Simulation summary

Calculations on TaGaOCl4 in No. 5 with TM (remark: doubtful: it includes the strain energy of another functional's geometry) yield a formation energy from the elements of -1.54 eV per atom.

With r2SCAN+D4, we obtain for the point defect Rb<sub>Cs</sub> in Cs<sub>2</sub>InF<sub>5</sub> in P4/mmm (sublattice concentration 1/8) a substitution energy of 0.19 eV.

With r²SCAN, we obtain for the point defect V<sub>As</sub><sup>0</sup> (site 2 of 3) in In<sub>4</sub>Ga<sub>2</sub>As<sub>5</sub>Sb in P2 (24 atoms/cell) a mean radial shift ⟨Δr⟩ of the defect's first neighbours (negative if inward) of -0.182 angstrom and a greatest distance moved by any host atom of 0.819 angstrom.

With EAM (force field), we obtain for FeCoNi<sub>6</sub> in Cmcm a VRH shear modulus G of 75.69 GPa, a Young's modulus (Voigt–Reuss–Hill average) of 198.0 GPa, a maximum zone-centre phonon frequency ω<sub>max</sub> of the modelled cell of 316.7 cm⁻¹, a CoNi<sub>3</sub>–FeNi<sub>3</sub> mixing energy (I4/mmm endmembers as reference) of -3.259 meV atom⁻¹, a ν<sub>VRH</sub> of 0.308 and a polycrystalline longitudinal elastic wave velocity v<sub>l</sub> of 5.562 km/s.

With MACE-MPA-0 (machine-learned potential), we obtain for the CaFeCoC<sub>2</sub>(100) surface in I-4m2 (slab thickness = 6.8 Å) a surface energy of 1.84 J m-2.

With MS1, we obtain for ordered Ta<sub>0.5</sub>Nb<sub>0.5</sub>Al in P4/mmm a D(E) averaged from about 0.4 eV below to about 0.4 eV above E<sub>F</sub> of 0.469 states/eV per atom.

Calculations on the point defect Pb<sub>Al</sub> in In<sub>2</sub>AlAs<sub>3</sub> in P2<sub>1</sub> (sublattice concentration 1/4) with GGA-PBEsol yield a calculated ε(lowest unoccupied) − ε(highest occupied) of 0.000 eV.

Calculations on the TaPt(101) surface in P4/mmm (slab thickness = 4.6 Å) with MGGAC yield a calculated E<sub>g</sub> of 0.00 eV. As measured, bulk TaPt (phase not stated) has a band gap of 0 eV (a metal, no gap).

Calculations on the (100) surface of La2Ir2Ni in Immm (8.5 Å film) with r²SCAN yield a calculated E<sub>g</sub> of 0.00 eV.

Calculations on Ni substituting for Ag (site 3 of 5) in Ag5In3 in P3m1 (1 in 20) with GGA-PBEsol yield a D(E) averaged from about 0.4 eV below to about 0.4 eV above E<sub>F</sub> of 0.385 states/eV per atom.

Calculations on the point defect Li<sub>Zn</sub> in La<sub>2</sub>ZnPtO<sub>6</sub> in C2/m (sublattice concentration 1/4) with HSE06 (remark: doubtful: it includes the strain energy of another functional's geometry) yield a substitution energy of 0.61 eV.

Calculations on BaSrMg<sub>2</sub>Ag<sub>2</sub> in Fmm2 with r2SCAN+rVV10 yield a D(E) averaged from about 0.4 eV below to about 0.4 eV above E<sub>F</sub> of 0.618 states/eV per atom.